Formula & Symmetry & Functional & Net moment [μB per atom] \\
\hline
IP$_2$SbZn$_2$ & C2/c, monoclinic & r2SCAN+rVV10 & 0.00 \\